DFT results

DFT-r2SCAN gives Ta substituting for Hf in HfWSi [Pnma] (1 in 8) a lattice parameter a of 6.885 angstrom, a lattice constant b of 3.490 angstrom, a c-axis length of 8.139 angstrom, an average distance from the dopant site to its 15 nearest neighbors of 3.054 angstrom and a volume change per atom of -0.870 %.
r2SCAN+SOC gives the neutral Ti vacancy (VTi) (site 1 of 2) in C6HfNb2Ti3 [C2/m] (36-atom cell) a density of states within about 0.4 eV of the Fermi energy of 0.239 states/eV per atom.
DFT-HSE06 gives MgSSe2Te3Zn5 [Pm] an excess enthalpy over a mechanical mixture of Pm MgZn5SSe5 and Pm MgZn5STe5 of 19.67 meV per atom.
DFT (LDA) gives a (11-20)-oriented PdSr2Zn surface [R3m] (6.6 Å film) a density of states within about 0.2 eV of the Fermi energy of 0.585 states/eV per atom.